Calculated properties

Crystal & Symmetry & Case & Method & Remark & Energy of formation [eV per atom] & expt. \\
\hline
In$_5$PAs$_3$Sb & #160 & - & PET-MAD-S 1.6 (machine-learned potential) & - & -0.33 & - \\
Ga5NP3As & Imm2 & - & r²SCAN+D4 & - & -0.40 & - \\
sodium ozonide & #140 & - & PBE+D3(BJ) & doubtful: it includes the strain energy of another functional's geometry & -0.56 & - \\
PdPtS2 & Pmm2 & - & PET-OMAD-S (machine-learned potential) & - & -0.44 & - \\
Sc$_3$InGa$_2$N$_6$ & #146 & - & PBE & - & -0.91 & - \\
GeSi$_5$ & #156 & - & WC & doubtful: it includes the strain energy of another functional's geometry & 0.01 & - \\
CdCl2-type CdBr2 & R-3m & sheet, 1 layer & PBE+D3(BJ) & - & -1.02 & - \\
CoIr$_3$Ga$_{12}$ & #38 & - & revPBE & - & -0.30 & - \\
In$_4$AlP$_4$Sb & #82 & - & PBE+D3(BJ) & - & -0.21 & - \\
MnFe2Co & P4mm & - & MACE-MPA-0 (machine-learned potential) & - & 0.01 & - \\
ZrMoS$_4$ & #59 & - & MACE-MPA-0 (machine-learned potential) & doubtful: it includes the strain energy of another functional's geometry & -1.01 & - \\
siderite (FeCO3) & R-3c & - & PBE & - & -1.19 & formation enthalpy = -740.57 kJ/mol (siderite, 298 K) \\
wurtzite MgO & P63mc & - & MS2 & doubtful: it includes the strain energy of another functional's geometry & -2.79 & MgO (Fm-3m): formation enthalpy = -601 kJ/mol (298 K) \\
Rb$_2$HfI$_6$ & #225 & - & PBE & - & -1.34 & - \\
PdTa$_2$S$_4$Se$_2$ & #12 & 2D sheet, layer count 1 & LDA & doubtful: it includes the strain energy of another functional's geometry & -0.87 & - \\
Sn2GeSi3C6 & P-62m & - & rVV10 & - & 0.84 & - \\
monoclinic AlGaO$_3$ & #12 & - & r2SCAN & doubtful: it includes the strain energy of another functional's geometry & -2.63 & - \\
Sr$_3$LaSi$_8$ & #21 & - & MACE-MPA-0 (machine-learned potential) & - & -0.43 & - \\
YScTaNbO$_8$ & #3 & - & r²SCAN+rVV10 & doubtful: it includes the strain energy of another functional's geometry & -3.48 & - \\
K$_2$Au$_3$ & #71 & - & r2SCAN & - & -0.38 & - \\
RbKSeBr$_3$Cl$_3$ & #160 & - & r²SCAN+D3(BJ) & - & -1.29 & - \\
InGaAlAs3 & Pm & - & revPBE+D3(BJ) & doubtful: it includes the strain energy of another functional's geometry & -0.25 & - \\
LiGe & #141 & - & PET-OMat-S (machine-learned potential) & - & -0.28 & - \\
Li$_2$TaNbO$_6$ & #5 & - & LDA & doubtful: it includes the strain energy of another functional's geometry & -2.98 & - \\
Ta$_2$WPtSi$_3$Ge & #6 & - & PET-OMat-S (machine-learned potential) & - & -0.17 & - \\
LaRhSi$_3$ & #107 & - & PBEsol & doubtful: it includes the strain energy of another functional's geometry & -0.89 & - \\
ZnGeN2 & R-3m & - & LDA & doubtful: it includes the strain energy of another functional's geometry & -0.13 & - \\
MoGeSi & #107 & - & PBEsol & - & -0.40 & - \\
Pt$_2$GeSi & #11 & - & PBEsol & doubtful: it includes the strain energy of another functional's geometry & -0.58 & - \\
TaNbTe8 & P422 & - & PBE & - & -0.27 & - \\
ZnSiSb$_2$ & #160 & - & PBE & - & 0.09 & - \\
ScSnGeSbSe$_5$ & #156 & - & rVV10 & - & -0.68 & - \\